- tetragonal Ti₃Ru₂Ir (space group P4/mmm, tetragonal): PBEsol calculated bandgap energy 0.00 eV
- hexagonal ZrPdSi (space group P6̄2m, hexagonal): PET-OMat-S (machine-learned potential) volume 16.7 Å3/atom
- tetragonal Ru₃Mo₄ (space group I4/mmm, tetragonal): HSE06 (remark: doubtful: the cell is unstable against strain in DFT) B0 280 GPa
- orthorhombic AuNa₂AsS₄ (space group Pmn2₁, orthorhombic): r2SCAN directionally averaged hole effective mass (harmonic mean) 1.112 mₑ